Simulation summary

r2SCAN+rVV10 run on tungstenite (WS2) (space group P63/mmc) finished: density = 7.58 g/cm³, energy above competing phases = -916 meV/atom, cohesive energy = 5.77 eV/atom [measured: density = 7.5 g/cm³ (C7), cohesive energy = 5.71 eV per atom (heats of formation)]
r2SCAN run on orthorhombic Al3ThC (space group Cmcm) finished: density = 6.14 g/cm³, energy above competing phases = 166 meV/atom, cohesive energy = 5.10 eV/atom, states at Fermi level = 0.42 per eV per atom
r2SCAN run on double perovskite ScSr2SbO6 (space group P21/c) finished: density = 5.58 g/cm³, energy above competing phases = -95 meV/atom, cohesive energy = 5.69 eV/atom [measured: ScSr2SbO6 (tetragonal): density = 5.49 g/cm³]
r2SCAN run on NaRhO2 (space group P63/mmc) finished: density = 6.03 g/cm³, energy above competing phases = 21 meV/atom, cohesive energy = 4.38 eV/atom
r2SCAN run on orthorhombic B2O3 (space group Fdd2) finished: density = 2.15 g/cm³, energy above competing phases = 36 meV/atom, cohesive energy = 6.69 eV/atom [measured: B2O3 (amorphous): density = 1.81 g/cm³ (quenched glass); B2O3 (phase not stated): cohesive energy = 3145.7 kJ/mol (298 K, standard enthalpy of atomisation)]
r2SCAN+rVV10 run on K3Re2P4 (space group Cm) finished: density = 3.97 g/cm³, energy above competing phases = 31 meV/atom, cohesive energy = 4.11 eV/atom, states at Fermi level = 0.10 per eV per atom
r2SCAN+rVV10 run on trigonal PbInBaH (space group P3m1) finished: density = 7.07 g/cm³, energy above competing phases = 4 meV/atom, cohesive energy = 3.13 eV/atom
r2SCAN run on tetragonal In2Nb2TiLi (space group P4mm) finished: density = 6.97 g/cm³, energy above competing phases = 20 meV/atom, cohesive energy = 4.19 eV/atom, states at Fermi level = 0.69 per eV per atom